Computed values

At the GGA-PBEsol level, a neutral tellurium-on-scandium antisite defect (site 1 of 2) in Sc4C2SbTe (P-6m2, hexagonal) (32-atom supercell, referenced to the pure elements) shows an E_f of 3.9 eV.
According to PET-OMat-S (machine-learned potential), the neutral helium interstitial in SrCuGe (P-6m2, hexagonal) (24-atom supercell, referenced to the pure elements) has an E_f of 0.4 eV.
At the GGA-PBEsol level, a neutral hafnium vacancy defect in Ba3YHf2O9 (P-3m1, trigonal) (30-atom supercell, referenced to the pure elements) shows an E_f of 18.0 eV.
At the DFT-LDA level, a neutral sulfur-on-germanium antisite defect (site 3 of 5) in SnGe5SSe5 (Pm, monoclinic) (24-atom supercell, referenced to the pure elements) (remark: doubtful: it includes the strain energy of another functional's geometry) shows an E_f of 1.3 eV.
At the PET-OMat-S (machine-learned potential) level, a neutral silicon vacancy defect (site 4 of 4) in TaSi2C3 (Cm, monoclinic) (36-atom supercell, referenced to the pure elements) (remark: doubtful: the cell isn't fully relaxed) shows an E_f of 2.7 eV.
According to DFT-LDA, a neutral As-on-Al antisite (site 2 of 2) in InAl2BAs4 (R3m) (32-atom cell, from the pure elements) (remark: doubtful: it includes the strain energy of another functional's geometry) has an E_f of 2.2 eV.
At the GGA-PBEsol level, a neutral Hg interstitial in MgCd2Hg2Te5 (Cm) (30-atom cell, from the pure elements) shows an E_f of 1.0 eV.
At the PET-OMAD-S (machine-learned potential) level, a neutral silver-on-magnesium antisite defect in MgPd2Ag (P4/mmm, tetragonal) (32-atom supercell, referenced to the pure elements) shows an E_f of 1.7 eV.
At the rev-vdW-DF2 level, a neutral In vacancy in InSn3Te4 (P4/mmm) (32-atom cell, from the pure elements) (remark: doubtful: it includes the strain energy of another functional's geometry) shows an E_f of 0.5 eV.
At the HSE level, a neutral barium vacancy defect (13-fold site) in Ba2SrMg (P4mm, tetragonal) (32-atom supercell, referenced to the pure elements) (remark: doubtful: it includes the strain energy of another functional's geometry) shows an E_f of 1.4 eV.
According to GGA-PBEsol, a neutral ruthenium vacancy defect in TiRuCoGe (F-43m, cubic) (32-atom supercell, referenced to the pure elements) has an E_f of 0.5 eV.
At the r²SCAN level, a neutral cobalt vacancy defect (next to 6 Co, 3 Ni and 3 Pd) in Co3PdNi2 (P-6m2, hexagonal) (54-atom supercell, referenced to the pure elements) shows an E_f of 1.6 eV.
According to MACE-MPA-0 (machine-learned potential), a neutral oxygen interstitial in Li3BaNb4O12 (Im-3, cubic) (40-atom supercell, referenced to the pure elements) has an E_f of 0.0 eV.
At the PET-OMAD-S (machine-learned potential) level, a neutral zinc-on-gold antisite defect (site 1 of 3) in Sr2Au4Zn3Ga (P-4m2, tetragonal) (30-atom supercell, referenced to the pure elements) (remark: doubtful) shows an E_f of 0.6 eV.
At the DFT-LDA level, a neutral Nb-on-Ti antisite in Ti2Nb2C3 (P-1) (28-atom cell, from the pure elements) (remark: doubtful: it includes the strain energy of another functional's geometry) shows an E_f of 0.3 eV.
At the r²SCAN level, a neutral germanium interstitial in SnGeSe4 (Pc, monoclinic) (36-atom supercell, referenced to the pure elements) shows an E_f of 1.4 eV.
According to HSE, a neutral Al-on-Ag antisite in VAgAl2 (P4/mmm) (32-atom cell, from the pure elements) (remark: doubtful: it includes the strain energy of another functional's geometry) has an E_f of 1.1 eV.
At the GGA-PBEsol level, a neutral zinc vacancy defect (next to 2 Se and 2 Te) in Hg3Zn2Se2Te3 (Cm, monoclinic) (30-atom supercell, referenced to the pure elements) shows an E_f of 1.7 eV.
At the TM level, a neutral tin vacancy defect (site 7 of 7) in Sn7Si5 (Pm, monoclinic) (Si-rich case, periodic cell with 24 atoms) (remark: doubtful: it includes the strain energy of another functional's geometry) shows an E_f of 2.8 eV.
According to r2SCAN+D4, a neutral silver interstitial in Na2AgP (Cmcm, orthorhombic) (32-atom supercell, referenced to the pure elements) has an E_f of 1.7 eV.
According to GGA-PBEsol, a neutral aluminum vacancy defect in Y3AuAl3Si2 (P31m, trigonal) (54-atom supercell, referenced to the pure elements) has an E_f of 1.0 eV.
At the WC level, a neutral zirconium vacancy defect (next to 1 N) in Zr2Nb2CN (P4mm, tetragonal) (24-atom supercell, referenced to the pure elements) (remark: doubtful: it includes the strain energy of another functional's geometry) shows an E_f of 3.1 eV.
According to BEEF-vdW, a neutral zinc-on-magnesium antisite defect in Sr2MgZnBi4 (C2, monoclinic) (32-atom supercell, referenced to the pure elements) (remark: doubtful: it includes the strain energy of another functional's geometry) has an E_f of 0.6 eV.
According to HSE, a neutral platinum-on-calcium antisite defect in CaYPt2 (P4/mmm, tetragonal) (32-atom supercell, referenced to the pure elements) (remark: doubtful: it includes the strain energy of another functional's geometry) has an E_f of 1.4 eV.
According to r²SCAN, a neutral tin vacancy defect in Ba3Pt7Sn2 (C2/m, monoclinic) (36-atom supercell, referenced to the pure elements) has an E_f of 0.9 eV.
At the rev-vdW-DF2 level, a neutral aluminum-on-palladium antisite defect in Ca3Pd4Al4 (I-42m, tetragonal) (33-atom supercell, referenced to the pure elements) (remark: doubtful: it includes the strain energy of another functional's geometry) shows an E_f of 1.4 eV.
At the optB88-vdW level, a neutral copper vacancy defect (site 2 of 3) in Sr2Cu4AlGe3 (P-4m2, tetragonal) (30-atom supercell, referenced to the pure elements) (remark: doubtful: it includes the strain energy of another functional's geometry) shows an E_f of 0.8 eV.
According to HSE, a neutral indium vacancy defect (site 3 of 3) in In3GaS4Te2 (Cm, monoclinic) (30-atom supercell, referenced to the pure elements) (remark: doubtful: it includes the strain energy of another functional's geometry) has an E_f of 2.7 eV.
At the r²SCAN level, a neutral tellurium interstitial in Ca6LaTe8 (I4/mmm, tetragonal) (30-atom supercell, referenced to the pure elements) (remark: doubtful: a missing or small moment may come from starting with too little spin, or none) shows an E_f of 0.6 eV.
At the r2SCAN+SOC level, a neutral strontium vacancy defect (12-fold site) in Sr3La3Si4 (C2, monoclinic) (30-atom supercell, referenced to the pure elements) (remark: doubtful: it includes the strain energy of another functional's geometry) shows an E_f of 1.8 eV.
At the OFR2 level, a neutral strontium-on-tin antisite defect (site 3 of 3) in SrNb6Sn6 (P6/mmm, hexagonal) (26-atom supercell, referenced to the pure elements) shows an E_f of 1.1 eV.
According to r²SCAN, a neutral sulfur vacancy defect in rocksalt lanthanum monosulfide (S-rich case, periodic cell with 32 atoms) has an E_f of 5.3 eV.